With r²SCAN, we obtain for Mn3ZnTe4 (P-43m) a cell volume per atom of 31.4 Å^3/atom.